kotulskite (PdTe) (space group P63/mmc), (11-20) surface, 12.5 Å film
functional: r²SCAN
average DOS within approximately ±0.2 eV of the Fermi level: 0.458 states/eV per atom

Hf2RuRh (space group Fm-3m), (110) surface, 6.8 Å film
functional: HSE06
remark: doubtful: it includes the strain energy of another functional's geometry
surface energy per unit area: 1.9 J m-2

Ti2ZnSn (space group I4/mmm), (100) surface, 8.0 Å film
functional: HSE06
electron work function: 4.1 eV

Ta$_{2}$V$_{3}$Mo (space group R-3m), neutral tantalum-on-vanadium antisite, 24-atom cell, from the pure elements
functional: r²SCAN-L
remark: doubtful: it includes the strain energy of another functional's geometry
ΔE$_{f}$: 0.6 eV

Mg$_{2}$FeTaO$_{6}$ (space group R3)
functional: PBEsol+U
remark: not the ground state
maximum local spin moment: 4.253 μ_B

ScZn$_{2}$BiO$_{6}$ (space group R3), neutral vacant scandium site, 40-atom cell, from the pure elements
functional: vdW-DF-C09
remark: doubtful: it includes the strain energy of another functional's geometry
ΔE$_{f}$: 14.0 eV

HfNi$_{3}$Zn$_{2}$ (space group P-3m1)
functional: r²SCAN
unit-cell edge length a: 4.167 Å
cell parameter along the c axis: 10.33 Å

NbW$_{2}$Mo$_{3}$(0 1 0) surface (space group Cmmm), 9.5 Å film
functional: HSE06
calculated band gap E$_{g}$: 0.0 eV

Ga$_{3}$PAs$_{2}$ (space group C222), neutral vacant phosphorus site, 24-atom cell, from the pure elements
functional: r²SCAN
ΔE$_{f}$: 3.7 eV

Cu$_{5}$Al$_{2}$(10-11) surface (space group R-3m), 11.5 Å film
functional: r²SCAN
remark: doubtful: the cells may differ in a second way, such as a distortion that only some of them made, so their differences needn't come from the stated change
surface energy per unit area: 1.3 J m-2

ordered K$_{0.5}$Li$_{0.5}$NbO$_{3}$ (space group R3)
functional: PBEsol
mean clamped-ion dielectric constant: 3.634
isotropically averaged refractive index n(λ → ∞): 1.906
optical birefringence (extraordinary minus ordinary): -0.459

Ba2FeTaO6 (space group Fm-3m), neutral Fe vacancy, 40-atom cell
functional: PBEsol
remark: not the ground state; doubtful: the moment doesn't fit the electron count, so bands are partly filled on this k-mesh
total spin magnetic moment of the cell: 11.64 μ_B
maximum local spin moment: 3.095 μ_B

Pb5HgTe6 (space group C2/m), neutral Pb vacancy (site 3 of 3), 36-atom cell, from the pure elements
functional: PBEsol
remark: doubtful: the cell's symmetry or starting geometry may have kept it from a lower structure
ΔE$_{f}$: 1.8 eV

Ce$_{2}$N$_{2}$Se(10-11) surface (space group P-3m1), 9.1 Å film
functional: PBEsol
electron affinity χ: 1.9 eV

Ir$_{8}$Ag$_{5}$Rh (space group Amm2)
functional: PBEsol
average DOS within approximately ±0.4 eV of the Fermi level: 0.897 states/eV per atom
alloy formation enthalpy from the I4/mmm parent compounds Ir$_{4}$Rh$_{3}$ and Ir$_{4}$Ag$_{3}$: 63.82 meV/atom

RuCo$_{5}$Ni(11-20) surface (space group R3m), 6.3 Å film
functional: PBEsol
average DOS within approximately ±0.2 eV of the Fermi level: 1.303 states/eV per atom
spin polarisation of the electronic states near the Fermi level: -49.73 %
maximum local spin moment: 1.896 μ_B